DFT results

Formula  Symmetry  System  Functional  Remark  Result  lab value
diniobium carbide (Nb2C)  P-3m1  -  PET-OMat-S (machine-learned potential)  -  volume 14.3 Å³/atom  -
CeSF  P4/nmm  neutral F vacancy, 24-atom cell, from the pure elements  DFT-PBEsol  -  formation energy 5.43 eV  -
Al2ZnAu2  Pmmn  (010) surface plane, 4.3 Å film  HISS+SOC  -  computed band gap 0.00 eV  -
Co2La2Mg  P4/mbm  Rh-for-Co substitution, 1 in 12  optB88-vdW  -  density of states within about 0.4 eV of the Fermi level 1.261 states/eV per atom; spin polarisation near the Fermi level -35.40 %; net spin moment of the cell 5.212 μB; largest spin moment on one atom 0.792 μB  -
AlGaInN3  Cc  Si-for-N substitution (next to 1 Al, 2 Ga and 1 In), 4.17% Si  MVS  -  net spin moment of the cell 0.997 μB; largest spin moment on one atom 0.225 μB  -
Rh3MgB  Amm2  neutral B interstitial, 30-atom cell  MS-PBEl  -  density of states within about 0.4 eV of the Fermi level 0.569 states/eV per atom  -
ordered In0.2Al0.8N  Imm2  neutral In antisite on the Al site (site 1 of 2), 50-atom cell  DFT-HSE06  -  mean outward shift of the defect site's first shell of neighbours 0.205 Å; largest shift of a host atom 0.218 Å  -
Ta2HfSe6  C2/m  -  HSE06+D3(BJ)  -  computed band gap 0.00 eV  -
Al7P2As3Sb2  R3m  Si-for-P substitution (site 2 of 2), 1 in 8  r2SCAN+rVV10  doubtful: the moment doesn't fit the electron count, so bands are partly filled on this k-mesh  computed widest gap near the Fermi level 0.598 eV; computed gap between filled and empty levels 0.000 eV  -
SrH2S2  P-3m1  neutral Sr vacancy, 45-atom cell  r2SCAN+D3(BJ)  -  net spin moment of the cell 2 μB  -
SnSc6MgN8  P-42m  neutral N vacancy defect (next to 1 Mg and 3 Sc), 32-atom cell, from the pure elements  DFT-r2SCAN  -  formation energy 4.23 eV  -
Ti2TaSb  P42/mmc  Hf substituting for Ta, 1 in 8  r2SCAN+SOC  -  substitution energy -0.10 eV  -
Pd2LaSbP  P4/nmm  -  DFT-HSE06  doubtful  density of states within about 0.2 eV of the Fermi level 0.274 states/eV per atom  -
Ga3AgBa2  Fmmm  -  DFT-r2SCAN  -  density of states within about 0.4 eV of the Fermi level 0.641 states/eV per atom  -
CsRbK2Cl4  P2/m  neutral K vacancy (site 2 of 2), 32-atom cell  DFT-PBEsol  -  net spin moment of the cell 1 μB; largest spin moment on one atom 0.142 μB  -
InKTe2  I4/mcm  (100) surface plane, 8.6 Å film  DFT-r2SCAN  -  electron affinity 3.77 eV  -
Ga2Ti2Mg  P4/mbm  (100) surface plane, 10.4 Å film  DFT (LDA)  doubtful: it includes the strain energy of another functional's geometry  surface energy 2.03 J/m2  -
Cu3Ag  P4/mmm  Zn-for-Ag substitution, 12.5% Zn  DFT-r2SCAN  -  density of states within about 0.4 eV of the Fermi level 0.264 states/eV per atom  -
rock-salt CdS  Fm-3m  -  r2SCAN+rVV10  -  computed band gap 0.71 eV  CdS (phase not stated): band gap = 2.47 eV (hexagonal, 6mm symmetry)
PtZrSi2  P21/m  -  DFT-HSE06  -  density of states within about 0.4 eV of the Fermi level 0.183 states/eV per atom  -
Li2AuSn2  I41/amd  (001) surface, 9.8 Å film  BEEF-vdW  doubtful  density of states within about 0.2 eV of the Fermi level 0.484 states/eV per atom  -
AlGa2PtLa  Imm2  (100) surface plane, 17.0 Å film  BEEF-vdW  doubtful: it includes the strain energy of another functional's geometry  surface energy 1.19 J/m2  -
Bi3Mg3Ca  R-3  -  DFT-r2SCAN  -  density of states within about 0.4 eV of the Fermi level 0.492 states/eV per atom  -
Zr2In  C2/m  -  DFT-HSE06  -  computed band gap 0.00 eV  -